DFT results

Formula & Space group & System & Method & Remark & Result \\
\hline
La₂Nb₂SiO₉ & C2/m & - & r2SCAN & - & avg. NN distance at the Nb site (6 neighbors) 2.080 Å \\
Sc4PdCo3 & R-3m & - & r2SCAN & - & mean atomic volume 15.7 Å3/atom \\
MgCu₂SnTe₄ & I4̄2m & - & r2SCAN & - & Debye characteristic temperature from elastic data 205.0 K \\
C15 TaCo₂ & Fd3̄m & - & PBEsol+SOC & - & net magnetic moment μ 0.23 Bohr magnetons per atom \\
CsLiAg₄Bi₂ & P3m1 & - & HSE06 & - & computed energy band gap 0.00 eV \\
Mg₃PbH₂ & Cmcm & - & r2SCAN & - & density 4.873 g cm⁻³; mean NN distance 2.154 Å; lattice parameter a 8.029 Å; length of lattice vector b 10.27 Å; unit-cell parameter c 4.664 Å; mean distance between the Mg site and its first-shell neighbors 1.998 Å \\
Sc4TiMnCo6 & P-3m1 & - & PET-OMat-S (machine-learned potential) & without LO-TO splitting & maximum zone-center phonon frequency (no LO-TO splitting) 294 cm^-1 \\
Ba₃SSe₂ & P3̄m1 & ε_biax = +2% in the (112̄0) plane & r2SCAN & - & computed direct gap E_g,dir 2.558 eV \\
ordered BeSe₀.₅S₀.₅ & P4̄m2 & - & PBEsol & - & computed direct gap E_g,dir 2.536 eV \\
HfCu₄Cd & F4̄3m & - & PBEsol & - & incompressibility 152 GPa \\
CH₇N₇O₄ & Pc & ε_biax = -0.75% in the (001) plane & HSE06+D3 & - & computed direct gap E_g,dir 3.889 eV; strain energy per atom 0.195 meV atom⁻¹; average of the two in-plane principal stresses (tension taken as positive) -0.141 GPa \\
CaPdAg & Imma & - & PBEsol & without LO-TO splitting & maximum zone-center phonon frequency (no LO-TO splitting) 239 cm^-1 \\
LiLuNiPb & F-43m & - & r2SCAN & - & hole eff. mass (directional harmonic avg.) 0.218 m_e \\
Ga2TaSbO8 & Cmmm & at 6 GPa & PBEsol & - & incompressibility 238 GPa \\
AgZn₅ & P6̄2m & - & LAK & doubtful: it includes the strain energy of another functional's geometry & enthalpy of formation 0.02 eV per atom \\
LaAuO₂ & Pnnm & - & DD-RSH-CAM & - & computed energy band gap 4.02 eV \\